Computed values

A neutral O vacancy in Ba2CaOsO6 (Fm-3m) (O-rich) was studied in DFT-r2SCAN, where its defect formation energy equals 3.5 eV.

Within DFT-r2SCAN, a neutral O vacancy defect ($\mathrm{Vac_{O}}$) in GdNi$_{7}$O$_{12}$ (Im-3, cubic) (O-rich limit) is found to have a defect formation energy of 2.2 eV.

A neutral N vacancy defect ($\mathrm{Vac_{N}}$) in BaBe$_{2}$N$_{2}$ (I4/mcm, tetragonal) (N-rich limit) was studied in r²SCAN+rVV10, where its defect formation energy equals 4.1 eV.

Within r²SCAN+rVV10, a neutral Se vacancy in CuHg2BSe4 (I-4) (Se-rich) is found to have a defect formation energy of 1.4 eV.

A neutral Ni vacancy defect ($\mathrm{Vac_{Ni}}$) in Ni$_{3}$Zn (Pm-3m, cubic) (Ni-rich limit) was studied in DFT-r2SCAN, where its defect formation energy equals 1.4 eV.

Within r²SCAN+rVV10, a neutral Cd vacancy defect ($\mathrm{Vac_{Cd}}$) in Cd$_{2}$ZnTe$_{2}$Se (Cmc2$_{1}$, orthorhombic) (Cd-rich limit) is found to have a defect formation energy of 2.9 eV.

Within DFT-r2SCAN, a neutral O vacancy defect ($\mathrm{Vac_{O}}$) in Y$_{5}$Mo$_{2}$O$_{12}$ (C2/m, monoclinic) (O-rich limit) is found to have a defect formation energy of 5.4 eV.

A neutral Pt vacancy defect ($\mathrm{Vac_{Pt}}$) in CaPtSi (P2$_{1}$3, cubic) (Pt-rich limit) was studied in DFT-r2SCAN, where its defect formation energy equals 2.8 eV.

A neutral O vacancy defect ($\mathrm{Vac_{O}}$) in Sr$_{3}$GeO$_{5}$ (I4cm, tetragonal) (O-rich limit) was studied in DFT-r2SCAN, where its defect formation energy equals 4.0 eV.

A neutral O vacancy defect ($\mathrm{Vac_{O}}$) in GeSiO$_{4}$ (I-4, tetragonal) (O-rich limit) was studied in DFT-HSE06, where its defect formation energy equals 4.0 eV.

A neutral O vacancy in InRuO4 (P21/c) (O-rich) was studied in DFT-r2SCAN, where its defect formation energy equals 2.9 eV.

Within DFT-r2SCAN, a neutral Lu vacancy in LuInO3 (P63cm) (Lu-rich) is found to have a defect formation energy of 13.9 eV.